Calculated properties

At the HSE06 level, the Ag_{Si} defect in β-silicon nitride (charge 0, spin 3/2, about Cs symmetry, nucleus: N with 2 Si at 1.67 to 1.68 Å and 1 Ag at 2.01 Å, 3.35 Å from the atom with the most spin, mean of 2 alike) shows a principal ¹⁴N hyperfine value (smallest in size) of 2.22 MHz, a principal ¹⁴N hyperfine value (middle in size) of 5.38 MHz, a principal ¹⁴N hyperfine value (largest in size) of 14.4 MHz and a core-polarization part of the isotropic ¹⁴N hyperfine coupling of -5.18 MHz.

At the level of a mean-field microkinetic model on rev-vdW-DF2 (worse than guessing on published processes), thermal ALD of Cu on Cu(111) from Cu(hfac)(cod), then HI, then H2 (doses: 10 Pa for 2 s then 100 Pa for 10 s then 100 Pa for 10 s, with 5 s purges, cod: 1,5-cyclooctadiene, hfac: hexafluoroacetylacetonate) (remark: this model missed its lab check; the precursor already loosens a ligand as it lands; the model has no sink for the precursor's carbon, so any that stays limits growth; by-products leave only because the model's crowding weakens their binding; self-limited growth, with solid C favoured) shows a net Cu growth per cycle (300 °C) of 4.5 atoms/nm².

At the TASK level, near-interfacial oxygen vacancy in the GeO2/Ge(110) system (interface 1, depth 5.2 Å into a-GeO2, 2 germanium neighbors) (remark: one site in one model; a charge may be bound only by the small cell; the same calculation in HSE06 missed its lab check) shows a transition level above valence band of Ge (0/-2) of 0.67 eV.

According to LAK on r²SCAN geometries, an O atom (bonded to 3 Ga; 2.86 Å from the defect) at interstitial H (charge -1; as H on metal; nearest metals Zn at 1.6 Å, Ga at 1.7 Å, Ga at 3.0 Å, Ga at 3.1 Å and Ga at 3.6 Å) in a-GaZnO (Ga:Zn = 5:1) (remark: such values missed their lab check; a learned potential made the glass; usually not the lowest form at this charge) has a quadrupole coupling C_Q of ¹⁷O of 5.26 MHz.